DFT results

Crystal  Space group  Case  Theory  Remark  Result
ZrAuCu  -  (100) film, about 8 Å thick, with Ti for the outermost Au  DFT-HSE06  -  density of states within about 0.2 eV of the Fermi level 0.369 states/eV per atom; spin polarisation near the Fermi level 43.20 %; largest spin moment on one atom 1.548 μB
Mg₄Pd₃Au  R-3m  (11-20)-oriented surface, 11.2 Å film  r2SCAN+D3(BJ)-ATM  -  surface energy 1.3 J/m²
Cu2HfS2Se  C2/m  (001) surface, 19.9 Å film  DFT-PBEsol  -  ionization energy 4.5 eV
Ir₈Rh  -  (100)-oriented film, about 8 Å thick ({110} on the underlying cubic axes), with Au for the outermost Ir  vdW-DF-cx  -  theoretical band gap 0.0 eV
WCoPt₂  I4/mmm  -  DFT-PBEsol  -  lowest optical phonon at the zone centre (negative if imaginary) 73.77 cm⁻¹
VMnRuCo  F-43m  (110)-oriented surface, 4.1 Å film  DFT-PBEsol  doubtful  density of states within about 0.2 eV of the Fermi level 1.173 states/eV per atom; spin polarisation near the Fermi level 7.72 %; largest spin moment on one atom 3.377 μB
Sc₂Se₃ (scandium(III) selenide)  R-3c  -  DFT-PBEsol  -  volume 23 Å³ per atom
AgSO₄ (silver(II) sulfate)  P-1  neutral interstitial oxygen (Oᵢ), 36-atom cell  r2SCAN+D3(BJ)  -  density of states within about 0.4 eV of the Fermi level 0.301 states/eV per atom